Calculated properties

According to DFT (r2SCAN), ScMoN₂ (C2/m, monoclinic) has a magnetic moment of 0.00 Bohr magnetons per atom.
According to DFT (r2SCAN), LiAg2VO4 (Cc) has a magnetic moment of 0.00 Bohr magnetons per atom.
At the SCAN level, rutile MgF₂ (P4₂/mnm, tetragonal) shows a magnetic moment of 0.00 Bohr magnetons per atom.
At the DFT (r2SCAN) level, Li₂CdGe (P3̄m1, trigonal) shows a magnetic moment of 0.00 Bohr magnetons per atom.
At the DFT (r2SCAN) level, W₇Ge (P4/mmm, tetragonal) shows a magnetic moment of 0.00 Bohr magnetons per atom.
According to r2SCAN+rVV10, HgZn₂O₃ (Pmn2₁, orthorhombic) has a magnetic moment of 0.00 Bohr magnetons per atom.
According to DFT (r2SCAN), Sr2TiReO6 (P4/mcc) has a magnetic moment of 0.00 Bohr magnetons per atom.
According to DFT (r2SCAN), Ga7Ge2 (Amm2) has a magnetic moment of 0.00 Bohr magnetons per atom.
According to r2SCAN+rVV10, PNTe (Cmcm, orthorhombic) has a magnetic moment of 0.00 Bohr magnetons per atom.
According to r2SCAN+rVV10, Cu3BO3 (C2/m) has a magnetic moment of 0.00 Bohr magnetons per atom.
At the r2SCAN+rVV10 level, CuAuGeSe₃ (Cc, monoclinic) shows a magnetic moment of 0.00 Bohr magnetons per atom.
At the r2SCAN+rVV10 level, Bi4O5S (Cc) shows a magnetic moment of 0.00 Bohr magnetons per atom.
At the r2SCAN+rVV10 level, Mn₂VS₃ (Cmcm, orthorhombic) shows a magnetic moment of 0.00 Bohr magnetons per atom.
According to r2SCAN+rVV10, 3R-NbSe₂ (remark: the magnetic order is undecided) has a magnetic moment of 0.30 Bohr magnetons per atom.
According to DFT (r2SCAN), PbTiO3 (P2/c) has a magnetic moment of 0.00 Bohr magnetons per atom.
At the r2SCAN+U level, SrV₂O₄ (I4₁/amd, tetragonal) shows a magnetic moment of 0.57 Bohr magnetons per atom.